First-principles data

| Compound | Symmetry | System | Theory | Remark | Result |
|---|---|---|---|---|---|
| Ag2ScNaCl6 | #146 | - | PBEsol | - | calculated bandgap energy 2.5 eV |
| Sn3Mg3Se2Te4 | #12 | +2% uniaxial strain along [001] | MACE-MPA-0 (machine-learned potential) | - | cell volume per atom 29 Å³/atom |
| Cs2TlPO4 | Imm2 | - | HSE06 | - | calculated bandgap energy 4.8 eV |
| SbAlI6 | #12 | - | rev-vdW-DF2 | - | harmonic average of the effective mass of holes over crystal directions 2.171 m₀ |
| FePt4PdSb | P4/mmm | - | r2SCAN | - | magnetization M 0.0 Bohr magnetons per atom |
| Cu3Pd4Ge | #139 | +2.4% biaxial strain in the (001) plane, other dimensions held | r2SCAN | doubtful | strain energy 16.23 meV/atom |
| Pb4SiGe3 | #25 | - | PBEsol | - | near-Fermi-level density of states (DOS, window half-width ≈ 0.2 eV) 0.466 states/eV per atom |
| CmPt2 | Fd-3m | +1% uniaxial strain along [111] | PBEsol | - | calculated bandgap energy 0.0 eV |
| SnHfTe4 | #164 | at 2 GPa | LDA | - | near-Fermi-level density of states (DOS, window half-width ≈ 0.4 eV) 0.404 states/eV per atom |
| Re8Ge | I4/mmm | - | PBEsol | - | lowest zone-center optical phonon frequency (negative if imaginary) 77.41 cm⁻¹ |
| Na2UO3 | C2/m | - | PBEsol | - | average distance from the O site to its 6 nearest neighbors 2.421 Å |
| Fe2HfYCGe2 | #8 | - | WC | - | near-Fermi-level density of states (DOS, window half-width ≈ 0.2 eV) 0.512 states/eV per atom |